Simulation summary

Within vdW-DF-cx, diarsenic trisulfide [Cc] is found to have a net spin moment of 0.00 μB per atom. Within r2SCAN+U, infinite-layer FeBaO$_2$ is found to have a net spin moment of 0.00 μB per atom. Within r2SCAN, CuMn(TeO3)2 [P21/c] is found to have a calculated band gap E$_g$ of 0.12 eV. Within r2SCAN, Heusler InPt$_2$Sc is found to have a crystallographic density D$_x$ of 13.01 g/cc, an E$_{compound}$ − E$_{competing}$ phases of 12 meV atom⁻¹, a cohesive energy of 5.46 eV per atom and a DOS at the Fermi level of 0.43 per eV per atom. AlRh$_2$Sc [Fm-3m] (compare: mixture) was studied in BEEF-vdW, where its E$_f$ (BEEF-vdW) equals -1.097 eV per atom, its BEEF-vdW ensemble standard deviation of the formation energy equals 0.084 eV per atom, its uncertainty in the energy above the competing-phase mixture equals 7 meV atom⁻¹ and its fraction of the ensemble in which it is lower in energy than the mixture of competing phases equals 100 %. TlRbO [C2/m] was studied in r2SCAN+rVV10, where its formation energy equals -1.11 eV per atom. Within r2SCAN+U, Fe$_3$SbAs$_2$O$_{12}$ [P2$_1$/c] is found to have a crystallographic density D$_x$ of 5.68 g/cc and an E$_{compound}$ − E$_{competing}$ phases of 28 meV atom⁻¹. Within r2SCAN, sodium triphosphate [C2/c] is found to have a net spin moment of 0.00 μB per atom. Li$_4$Ga$_3$H$_{16}$B [P2] was studied in r2SCAN, where its net spin moment equals 0.00 μB per atom. RbClO$_4$Ne [P6$_3$mc] was studied in r2SCAN, where its formation energy equals -0.62 eV per atom. Within r2SCAN+rVV10, HfBa$_2$S$_4$ [I4/mmm] is found to have a crystallographic density D$_x$ of 5.06 g/cc, an E$_{compound}$ − E$_{competing}$ phases of 1 meV atom⁻¹ and a cohesive energy of 5.61 eV per atom. Within r2SCAN, FeCaON [C2] is found to have a net spin moment of 0.00 μB per atom.